Computed values

crystal; system; functional; remark; infrared intensity per cell for polarization perpendicular to the surface [km/mol]
hydroxyl-terminated monoclinic HfO₂(1̄11) with 2.3 terminal and 2.3 bridged OH per nm²; "band of the skeletal bend at C bonded to two C and N (mixed with the skeletal bend at CH bonded to two C; skeletal bend at Hf bonded to N and six O; the 3rd highest in wavenumber of 4 such; one mode per cell) at the reacting site after the step OH* + aniline → NHPh* + H2O, 1.3 nm² surface cell"; r2SCAN+rVV10; "not checked against measurements; the product may have lower forms"; 0.4
otherwise H-terminated Si(001)-2×1; band of the rock of SiH3 bonded to Ge (2 modes per cell) at the reacting site after the step SiH4(g) → SiH3* + H* (at the two atoms of one dimer (bare Ge and bare Ge)), 2.4 nm² surface cell; DFT-PBEsol; "not checked against measurements; the product may have lower forms"; 0.8
SiO₂(101) (α-cristobalite, 4.9 single silanols/nm²); band of the O-H stretch of weakly hydrogen-bonded OH bonded to Si (3 modes per cell) at the reacting site before the step O-H* + Si(nPr)(OMe)3 → O-Si(nPr)(OMe)2* + MeOH, 1.6 nm² surface cell; r2SCAN+rVV10; not checked against measurements; 54
(0001) surface of β-Si₃N₄ bearing 6.0 NH₂ and 6.0 NH per square nanometer; band of the bend of NH bonded to two Si (one mode per cell) at the reacting site before the step N-H* + SiH3(NiPr2) → N-SiH3* + HNiPr2, 1.5 nm² surface cell; DFT-PBEsol; not checked against measurements; 9.4